Simulation summary

ScRh4Ga3 (Pmmm), neutral Rh vacancy (next to 6 Ga, 6 Rh and 2 Sc), 32-atom cell by HSE06 hybrid DFT → DOS within ~0.4 eV of E_F 0.260 states/eV per atom
Ti₃Ta₂NbRu₆ (I4/mmm, no. 139) by DFT (PBEsol) → DOS within ~0.4 eV of E_F 1.102 states/eV per atom